DFT results

| formula | symmetry | method | computed lowest direct bandgap [eV] |
|---|---|---|---|
| hexagonal potassium aluminum tetrafluoride (KAlF$_{4}$) | P$\bar{6}$2m | HSE06 hybrid DFT | 9.35 |